Computed values

low-density amorphous SiO2 network, one Cl2 molecule, in the ring of 9 Si and 9 O forming one cell's limiting constriction, whose centre lies 2.82 Å from the nearest atom of the undistorted network, shortest contact 2.96 Å for Cl···O; r²SCAN+rVV10 (remark: the glass is a bond-switching model); length of the activated jump: 2.4 angstrom; maximum net host-atom displacement Δr_max for the jump: 0.1 angstrom; diffusion barrier of that individual hop from its less stable site, with coarser settings: 0.12 eV; activation energy for that single hop out of the deeper well (coarser computational settings): 0.23 eV